{"compound": "Pd₅Te", "space_group": "#12", "method": "optB86b-vdW", "density of states within about 0.4 eV of the Fermi level [states/eV per atom]": 0.640}
{"compound": "ZnTi₂N MAX phase", "system": "iridium incorporated on the zinc sublattice (Ir(Zn)), 1 in every 8 substituted", "method": "HSE06", "density of states within about 0.4 eV of the Fermi level [states/eV per atom]": 0.366}
{"compound": "ScGe₃", "space_group": "#63", "system": "neutral nitrogen interstitial (Nᵢ), 32-atom host supercell", "method": "LDA", "density of states within about 0.4 eV of the Fermi level [states/eV per atom]": 0.332}
{"compound": "Cu₃Ni₄", "space_group": "#139", "system": "neutral copper vacancy (V(Cu)) (next to 8 Cu and 4 Ni), 35-atom host supercell", "method": "r2SCAN", "density of states within about 0.4 eV of the Fermi level [states/eV per atom]": 0.887, "spin polarisation near the Fermi level [%]": -63.24, "net spin moment of the cell [μB]": 12.62, "largest spin moment on one atom [μB]": 0.706}
{"compound": "Ca3FeN3", "space_group": "P63/m", "method": "HSE06", "density of states within about 0.4 eV of the Fermi level [states/eV per atom]": 0.206, "largest spin moment on one atom [μB]": 2.313}
{"compound": "Pt₃SrSi₂", "space_group": "#194", "system": "neutral silicon on the platinum site (Si(Pt)) (12-fold site), 36-atom host supercell", "method": "r2SCAN+rVV10", "remark": "doubtful", "density of states within about 0.4 eV of the Fermi level [states/eV per atom]": 0.350}
{"compound": "GaZn₂NiIr₂Zr₃", "space_group": "#8", "system": "neutral nickel on the zinc site (Ni(Zn)), 27-atom host supercell", "method": "vdW-DF-C09", "density of states within about 0.4 eV of the Fermi level [states/eV per atom]": 0.687}
{"compound": "NbCoGe₂", "space_group": "#129", "system": "neutral niobium vacancy (V(Nb)), 32-atom host supercell", "method": "r2SCAN", "density of states within about 0.4 eV of the Fermi level [states/eV per atom]": 0.588}
{"compound": "SrPtNiGa2", "space_group": "P4/nmm", "system": "neutral Ga vacancy (4-fold site), 30-atom cell", "method": "N12", "density of states within about 0.4 eV of the Fermi level [states/eV per atom]": 0.506}
{"compound": "6R-TaSe₂", "method": "r2SCAN+D3(BJ)", "density of states within about 0.4 eV of the Fermi level [states/eV per atom]": 0.529}
{"compound": "Rb2NbCl6", "space_group": "Fm-3m", "method": "optB88-vdW", "remark": "doubtful: the average over energy may be far from the value at the Fermi level itself, and can even change the other way", "density of states within about 0.4 eV of the Fermi level [states/eV per atom]": 0.802}
{"compound": "InAg₃Au", "space_group": "#160", "method": "PBEsol", "density of states within about 0.4 eV of the Fermi level [states/eV per atom]": 0.314}
{"compound": "YZrZn", "space_group": "Cmcm", "system": "neutral Zn vacancy, 36-atom cell", "method": "PBEsol", "density of states within about 0.4 eV of the Fermi level [states/eV per atom]": 0.887}
{"compound": "In₃Ti₅", "space_group": "#65", "system": "neutral indium vacancy (V(In)) (next to 2 In and 10 Ti), 32-atom host supercell", "method": "PBEsol", "density of states within about 0.4 eV of the Fermi level [states/eV per atom]": 1.243}
{"compound": "Cu₇SrO₁₂", "space_group": "#204", "method": "LDA", "density of states within about 0.4 eV of the Fermi level [states/eV per atom]": 0.680}
{"compound": "ordered Ga₀.₇₅Al₀.₂₅P₀.₅Sb₀.₅", "space_group": "#160", "system": "zinc incorporated on the gallium sublattice (Zn(Ga)) (site 1 of 3), 1 in every 12 substituted", "method": "r2SCAN", "density of states within about 0.4 eV of the Fermi level [states/eV per atom]": 0.103}
{"compound": "D03 Fe₃Si", "system": "aluminum incorporated on the iron sublattice (Al(Fe)) (next to 8 Fe), 1 in every 24 substituted", "method": "PBEsol", "density of states within about 0.4 eV of the Fermi level [states/eV per atom]": 0.875, "spin polarisation near the Fermi level [%]": 34.99, "net spin moment of the cell [μB]": 28.39, "largest spin moment on one atom [μB]": 2.497}
{"compound": "TcNa₂I₆", "space_group": "#148", "system": "chlorine incorporated on the iodine sublattice (Cl(I)), 1 in every 24 substituted", "method": "r2SCAN+SOC", "density of states within about 0.4 eV of the Fermi level [states/eV per atom]": 0.798}
{"compound": "GaAl₄Ni₁₈Si", "space_group": "#139", "method": "PBEsol", "density of states within about 0.4 eV of the Fermi level [states/eV per atom]": 0.943, "spin polarisation near the Fermi level [%]": -20.35, "largest spin moment on one atom [μB]": 0.216, "energy of mixing from Ni9Al2Si and Ni9Al2Ga in the P4/mmm structure [meV/atom]": 0.338}
{"compound": "CaLaSe2", "space_group": "I41/amd", "system": "Br substituting for Se, 1 in 16", "method": "optB88-vdW", "density of states within about 0.4 eV of the Fermi level [states/eV per atom]": 0.360}
{"compound": "CaRhZn", "space_group": "C2/m", "system": "Ag substituting for Zn, 1 in 12", "method": "r2SCAN", "density of states within about 0.4 eV of the Fermi level [states/eV per atom]": 0.527}
{"compound": "Al₃IrHf₃Si₂", "space_group": "#157", "system": "antimony incorporated on the silicon sublattice (Sb(Si)), 1 in every 6 substituted", "method": "HSE12s", "density of states within about 0.4 eV of the Fermi level [states/eV per atom]": 0.526}
{"compound": "B2 CoSi", "system": "manganese incorporated on the cobalt sublattice (Mn(Co)), 1 in every 16 substituted", "method": "MS-B86bl", "density of states within about 0.4 eV of the Fermi level [states/eV per atom]": 0.326, "spin polarisation near the Fermi level [%]": -14.85, "net spin moment of the cell [μB]": 13.6, "largest spin moment on one atom [μB]": 0.956}
{"compound": "Pt₉Y₂Sb", "space_group": "#123", "system": "zirconium incorporated on the yttrium sublattice (Zr(Y)), 1 in every 4 substituted", "method": "PBEsol", "density of states within about 0.4 eV of the Fermi level [states/eV per atom]": 0.441}